Calculated properties

orthorhombic Bi3AsSe3O4 (Amm2, #38)
functional: r2SCAN
enthalpy of formation: -0.81 eV/atom

TiPt7 (I4/mmm)
functional: HSE06
remark: doubtful: it includes the strain energy of another functional's geometry
enthalpy of formation: -0.56 eV/atom

triclinic AgAuAl2 (P-1, #2)
functional: r2SCAN
enthalpy of formation: -0.21 eV/atom

monoclinic Nb2Zr2B3 (C2/m, #12)
functional: r2SCAN
enthalpy of formation: -0.55 eV/atom

tetragonal FeGaAl (I4mm, #107)
functional: SevenNet-l3i5 (machine-learned potential)
enthalpy of formation: -0.28 eV/atom

trigonal Cs2SrMnBr6 (P-3m1, #164)
functional: HSE06
enthalpy of formation: -1.93 eV/atom

trigonal MgZn2SSe2 (P3m1, #156)
functional: AM05
remark: doubtful: it includes the strain energy of another functional's geometry
enthalpy of formation: -0.81 eV/atom

triclinic Rb2Cd2OSeS (P-1, #2)
functional: MACE-MPA-0 (machine-learned potential)
enthalpy of formation: -1.04 eV/atom

tetragonal Ga2GeTe (I-42d, #122)
functional: PBEsol
enthalpy of formation: -0.16 eV/atom

hexagonal Ta2Co3Si (P63/mmc, #194)
functional: PBEsol
enthalpy of formation: -0.56 eV/atom

orthorhombic MgTi4N5 (Immm, #71)
functional: r2SCAN
enthalpy of formation: -1.81 eV/atom

rhombohedral PtPd2Te3Se3 (R3, #146), two-dimensional (2D) nanosheet, 1 monolayer
functional: rVV10
enthalpy of formation: -0.10 eV/atom

monoclinic ordered Mg0.4Cd0.1Hg0.5S0.2Se0.8 (Pm, #6)
functional: PET-MAD-S 1.6 (machine-learned potential)
enthalpy of formation: -0.80 eV/atom

tetragonal SnS2 (stannic sulfide) (I-42d, #122)
functional: PET-OMat-S (machine-learned potential)
enthalpy of formation: -0.33 eV/atom
experiment: SnS2 (P-3m1): formation enthalpy = -40 kcal/mol (298 K)

ZrSe2 (Fd-3m)
functional: PET-OMAD-S (machine-learned potential)
enthalpy of formation: -1.34 eV/atom

alpha-PbO2-type GeO2 (Pbcn)
functional: LAK
remark: doubtful: it includes the strain energy of another functional's geometry
enthalpy of formation: -1.88 eV/atom
experiment: GeO2 (amorphous): formation enthalpy = -129.08 kcal/mol

monoclinic InGa6P2N2Sb3 (Cm, #8)
functional: r2SCAN
enthalpy of formation: -0.13 eV/atom

hexagonal Zr6VGa2 (P-62m, #189)
functional: PBEsol
enthalpy of formation: -0.28 eV/atom

tetragonal Sr2Cu4Ga3Sn (P-4m2, #115)
functional: r2SCAN
enthalpy of formation: -0.32 eV/atom

tetragonal Hf3Si2 (P4/mbm, #127)
functional: PET-MAD-S 1.6 (machine-learned potential)
enthalpy of formation: -0.85 eV/atom

SrCa3FePtO8 (Amm2)
functional: r2SCAN
enthalpy of formation: -2.31 eV/atom

orthorhombic YLuInSc3Pd6 (Imm2, #44)
functional: r2SCAN+D3(BJ)-ATM
enthalpy of formation: -0.89 eV/atom

MgAuSb (F-43m)
functional: r2SCAN
enthalpy of formation: -0.48 eV/atom

rhombohedral BaRhPd2Ga4 (R-3m, #166)
functional: r2SCAN+D3(BJ)+SOC
remark: doubtful: it includes the strain energy of another functional's geometry
enthalpy of formation: -0.64 eV/atom